Computed values

| crystal | space group | case | theory | remark | substitution energy [eV] |
|---|---|---|---|---|---|
| MoSeTe | P-6m2 | Cl at the Se position, 1 in 8 | rev-vdW-DF2 | - | 0.6 |
| Zn3SSeTe | P3m1 | Cl at the S position (site 2 of 2), 1 in 6 | LDA | doubtful: it includes the strain energy of another functional's geometry | 1.1 |
| HfNbC2 | R-3m | Ti substituting for Nb, 1 in 7 | AM05 | doubtful: it includes the strain energy of another functional's geometry | -0.5 |
| ScGaAl2As4 | I4/mmm | O at the As position (next to 2 Al, 2 Ga and 2 Sc), 1 in 16 | MACE-MPA-0 (machine-learned potential) | - | -3.6 |
| Zr5Al2C3 | C2/m | B at the C position (site 2 of 2), 1 in 9 | GGA-PBEsol | - | 1.3 |
| ordered Ta2Se0.5S0.5 | - | Cl at the S position in a sheet, 1 in 4 | GGA-PBE | - | 0.7 |
| vacancy-ordered double perovskite Rb2SnBr6 | Fm-3m | Pb substituting for Sn, 1 in 4 | GGA-PBE | - | 1.2 |
| Hf2S | P63/mmc | O at the S position, 1 in 8 | GGA-PBE | - | -1.0 |
| vacancy-ordered double perovskite Cs2PtBr6 | - | vanadium at the Pt position, 1 in 4 | GGA-PBEsol | - | -2.0 |
| Ge2Si | P3m1 | Al substituting for Si (site 1 of 2), under +4.5% of biaxial strain in the (0001) plane ({111} on the underlying cubic axes), 1 in 8 | GGA-PBEsol | - | 0.3 |
| CrPtSe4 | P-3m1 | Sb at the Se position (next to 3 Cr), 1 in 16 | SevenNet-l3i5 (machine-learned potential) | doubtful: it includes the strain energy of another functional's geometry | 0.9 |
| ordered Mg0.5Hg0.5S | R3m | P at the S position (next to 1 Hg and 3 Mg), 1 in 14 | PET-OMat-S (machine-learned potential) | - | 2.4 |